Compound & Space group & Theory & Result \\
\hline
La6IrI10 & P-1 & r2SCAN+rVV10 & nearest neighbours (La–Ir) 2.74 Å; nearest neighbours (La–I) 3.17 Å \\
Sr$_5$Ga$_2$N$_4$ & Cmce & r2SCAN & nearest neighbours (Ga–N) 1.94 Å; nearest neighbours (Sr–N) 2.56 Å \\